Simulation summary

r2SCAN meta-GGA gives Bi₂Sr₂O₅ (space group P2₁/m) a ν of the strongest IR band of 521 1/cm, an infrared intensity IIR of the strongest IR-active phonon of 1599 km/mol, a total IR intensity of 5568 km/mol and a highest longitudinal-optic (LO) polar mode frequency of 668 1/cm.
r2SCAN meta-GGA gives TcP₃ (space group Pnma) a ν of the strongest IR band of 233 1/cm, an infrared intensity IIR of the strongest IR-active phonon of 1125 km/mol, a total IR intensity of 3316 km/mol and a highest longitudinal-optic (LO) polar mode frequency of 511 1/cm.
r2SCAN+rVV10 and r2SCAN gives Ag₂SiSe₃ (space group Cc) a ν of the strongest IR band of 460 1/cm, an infrared intensity IIR of the strongest IR-active phonon of 320 km/mol, a total IR intensity of 1157 km/mol and a highest longitudinal-optic (LO) polar mode frequency of 479 1/cm.
r2SCAN meta-GGA gives Sr8PtSi2O14 (space group C2) a ν of the strongest IR band of 892 1/cm, an infrared intensity IIR of the strongest IR-active phonon of 1539 km/mol, a total IR intensity of 14327 km/mol and a highest longitudinal-optic (LO) polar mode frequency of 978 1/cm.
r2SCAN+U and HSE06 predicts that Cu2CoO3 (space group Pmmn) has a ν of the strongest IR band of 463 1/cm, an infrared intensity IIR of the strongest IR-active phonon of 1283 km/mol, a total IR intensity of 2963 km/mol and a highest longitudinal-optic (LO) polar mode frequency of 634 1/cm.
r2SCAN meta-GGA predicts that Ca5V3O12F (space group P-1) has a ν of the strongest IR band of 824 1/cm, an infrared intensity IIR of the strongest IR-active phonon of 2815 km/mol, a total IR intensity of 14001 km/mol and a highest longitudinal-optic (LO) polar mode frequency of 937 1/cm.
r2SCAN meta-GGA predicts that BaCdAs2O7 (space group P-1) has a ν of the strongest IR band of 777 1/cm, an infrared intensity IIR of the strongest IR-active phonon of 764 km/mol, a total IR intensity of 5516 km/mol and a highest longitudinal-optic (LO) polar mode frequency of 929 1/cm.
r2SCAN meta-GGA gives clinopyroxene MgGeO₃ (space group C2/c) a ν of the strongest IR band of 752 1/cm, an infrared intensity IIR of the strongest IR-active phonon of 439 km/mol, a total IR intensity of 2910 km/mol and a highest longitudinal-optic (LO) polar mode frequency of 900 1/cm.
r2SCAN meta-GGA gives Y₄Ba₃O₉ (space group R32) a ν of the strongest IR band of 436 1/cm, an infrared intensity IIR of the strongest IR-active phonon of 3106 km/mol, a total IR intensity of 13202 km/mol and a highest longitudinal-optic (LO) polar mode frequency of 664 1/cm.
r2SCAN meta-GGA predicts that Sc₃BO₆ (space group Cmc2₁) has a ν of the strongest IR band of 855 1/cm, an infrared intensity IIR of the strongest IR-active phonon of 1125 km/mol, a total IR intensity of 10654 km/mol and a highest longitudinal-optic (LO) polar mode frequency of 982 1/cm.
r2SCAN+U and HSE06 gives V₂AuO₆ (space group P1̄) a ν of the strongest IR band of 481 1/cm, an infrared intensity IIR of the strongest IR-active phonon of 2959 km/mol, a total IR intensity of 10683 km/mol and a highest longitudinal-optic (LO) polar mode frequency of 952 1/cm.
r2SCAN meta-GGA predicts that Hg2GeO4 (space group Fddd) has a ν of the strongest IR band of 706 1/cm, an infrared intensity IIR of the strongest IR-active phonon of 1352 km/mol, a total IR intensity of 3876 km/mol and a highest longitudinal-optic (LO) polar mode frequency of 797 1/cm.
r2SCAN meta-GGA predicts that RbAlAs2O7 (space group P-1) has a ν of the strongest IR band of 911 1/cm, an infrared intensity IIR of the strongest IR-active phonon of 951 km/mol, a total IR intensity of 6419 km/mol and a highest longitudinal-optic (LO) polar mode frequency of 998 1/cm.
r2SCAN meta-GGA gives cubic perovskite ZrBaO₃ a ν of the strongest IR band of 198 1/cm, an infrared intensity IIR of the strongest IR-active phonon of 3336 km/mol, a total IR intensity of 6864 km/mol and a highest longitudinal-optic (LO) polar mode frequency of 691 1/cm.
r2SCAN+rVV10 and r2SCAN gives ZrSe₂ (space group P6₃mc) a ν of the strongest IR band of 115 1/cm, an infrared intensity IIR of the strongest IR-active phonon of 1722 km/mol, a total IR intensity of 1777 km/mol and a highest longitudinal-optic (LO) polar mode frequency of 263 1/cm.
r2SCAN meta-GGA gives Zn2VO3(PO4) (space group Cm) a ν of the strongest IR band of 821 1/cm, an infrared intensity IIR of the strongest IR-active phonon of 1768 km/mol, a total IR intensity of 10763 km/mol and a highest longitudinal-optic (LO) polar mode frequency of 1133 1/cm.